First-principles data

Formula	Theory	Remark	Result
Pmmn Cu₃Ge(100)/Pnnm CrB₄(001)	r²SCAN+rVV10	-	work per unit area to separate the interface into two free surfaces 3.65 J m-2; minimum interfacial distance 2.15 Å; ΔΦ (Cu₃Ge relative to CrB₄) 0.03 eV
P4₂/mnm MgF₂(110)/Pnma TcP₃(100)	r²SCAN+rVV10	-	work per unit area to separate the interface into two free surfaces 0.22 J m-2; minimum interfacial distance 2.44 Å; interfacial dipole energy -0.07 eV
P4/mmm FeNi(100)/Aea2 Si₂CN₄(100)	r²SCAN+rVV10	this method failed a lab check: work of separation	work per unit area to separate the interface into two free surfaces 1.88 J m-2
P4/mmm FePt(101)/Fd3̄m YRh₂(111)	r²SCAN+rVV10	-	work per unit area to separate the interface into two free surfaces 3.59 J m-2; minimum interfacial distance 2.63 Å; ΔΦ (FePt relative to YRh₂) 1.29 eV
Ag(111) on fluorite-structured SrF₂(110)	r²SCAN+rVV10	this method failed a lab check: a work of adhesion's change between two substrates	reversible work per unit area to separate the interface into two free surfaces 0.41 J m-2; work of adhesion Wad (at most 2γ_metal) 0.41 J m-2; Young's contact angle 132 deg
Na(110) on rock salt-structured VN(001)	r²SCAN+rVV10	-	reversible work per unit area to separate the interface into two free surfaces 0.90 J m-2; work of adhesion Wad (at most 2γ_metal) 0.53 J m-2; Young's contact angle 0 deg; interface distance d_int 2.34 Å
R3̄m B₆As(101̄1)/P4̄m2 AlInAs₂(112) [zincblende (110)]	r²SCAN+rVV10	-	work per unit area to separate the interface into two free surfaces 2.00 J m-2; minimum interfacial distance 2.13 Å; interfacial dipole energy 0.88 eV
Fm-3m NbN(100) on I4/mmm NbPd3(001)	r²SCAN+rVV10	-	work per unit area to separate the interface into two free surfaces 3.10 J m-2; minimum interfacial distance 2.07 Å; ΔΦ (NbN relative to NbPd₃) -1.50 eV
Re(0001) on rutile-structured MgF₂(100)	r²SCAN+rVV10	this method failed a lab check: a work of adhesion's change between two substrates	reversible work per unit area to separate the interface into two free surfaces 0.48 J m-2; work of adhesion Wad (at most 2γ_metal) 0.48 J m-2; Young's contact angle 148 deg
Imm2 Cu2SnTe3(101) on P-3m1 Rb2PtC2(10-10)	r²SCAN+rVV10	this method failed a lab check: work of separation	work per unit area to separate the interface into two free surfaces 0.40 J m-2
Fm3̄m YSe(100)/I4/mmm In(101)	r²SCAN+rVV10	-	work per unit area to separate the interface into two free surfaces 1.02 J m-2; minimum interfacial distance 3.16 Å; ΔΦ (YSe relative to In) -1.10 eV
P6₃/m Nb₃S₄(101̄0)/I4̄2d AgAlS₂(101)	r²SCAN+rVV10	this method failed a lab check: work of separation	work per unit area to separate the interface into two free surfaces 1.08 J m-2
R3̄m Bi₂Te₂Se(0001)/Cmcm La₃TaO₇(110)	r²SCAN+rVV10	-	work per unit area to separate the interface into two free surfaces 0.33 J m-2; minimum interfacial distance 2.31 Å; interfacial dipole energy 0.81 eV
P2/c ScTaO₄(010)/P1̄ Ca₂V₂O₇(100)	r²SCAN+rVV10	-	work per unit area to separate the interface into two free surfaces 1.14 J m-2; minimum interfacial distance 2.17 Å; interfacial dipole energy 0.21 eV
I4̄2m Ag₂BaGeS₄(001)/I4/mmm Ba₂ZrO₄(001)	r²SCAN+rVV10	-	work per unit area to separate the interface into two free surfaces 0.48 J m-2; minimum interfacial distance 2.22 Å; interfacial dipole energy 1.68 eV
stack of two FeBr₃ monolayers	r²SCAN+rVV10	-	energy per unit area required to separate the layers 0.202 J m-2; shear-mode force constant per unit area 10.0 GPa/nm; interlayer gap between outermost atomic planes 3.236 Å